Computed values

r2SCAN+rVV10 predicts that the reaction As2(g) → As2* (adsorption of a growth species) on adsorbate-free InP(110) (1.47 nm² cell) (remark: not checked against measurements) has an adsorption energy Ead (more negative means stronger binding) of -1.32 eV. ωB97M-V//r2SCAN+rVV10 predicts that the reaction GaCl(g) → GaCl* (adsorption of a growth species) on H-terminated AlN(0001)-(2×2) with N adatoms (1.00 nm² cell) (remark: not checked against measurements; a bond of the slab itself opens) has an adsorption energy Ead (more negative means stronger binding) of -1.12 eV. rev-vdW-DF2//r2SCAN+rVV10 predicts that AlMe2Cl adsorbed on β-Si3N4(0001) with 6.0 F and 6.0 NH per nm² (coverage 0.67 per nm², intact) (remark: not checked against measurements) has an adsorption energy relative to ½ [AlMe2Cl]2 of -0.11 eV. rev-vdW-DF2//r2SCAN+rVV10 predicts that AlMe2Cl adsorbed on a free sheet of graphene (coverage 0.77 per nm², intact) (remark: not checked against measurements) has an adsorption energy relative to ½ [AlMe2Cl]2 of 0.16 eV. RPBE on rescaled rev-vdW-DF2 geometries gives H* on Ni/Si-terminated NiSi(010) (axes b < a < c, 1.7 H atoms/nm², most stable site) (remark: the same calculation in rev-vdW-DF2 missed its lab check on pure metals) a hydrogen adsorption energy E_ads referenced to gas-phase 1/2 H2 (negative values are exothermic) of -0.33 eV. HSE06-D3(BJ)//r2SCAN+rVV10 predicts that the reaction AlCH3(g) → AlCH3* (adsorption of a growth species) on clean GaN(11-20) slab (1.14 nm² cell) (remark: not checked against measurements) has an adsorption energy (negative if bound) of -3.08 eV. ωB97M-V//r2SCAN+rVV10 gives the reaction GaCH3(g) → GaCH3* (adsorption of a growth species) on bare GaP(001)(2×4) mixed-dimer surface (2.36 nm² cell) (remark: not checked against measurements; a bond of the slab itself opens) an adsorption energy Ead (more negative means stronger binding) of -1.84 eV. rev-vdW-DF2//r2SCAN+rVV10 gives the reaction As2(g) → As2* (adsorption of a growth species) on α phase of the clean GaAs(001)-c(4×4) surface (1.28 nm² cell) (remark: not checked against measurements) an adsorption energy Ead (more negative means stronger binding) of -1.14 eV.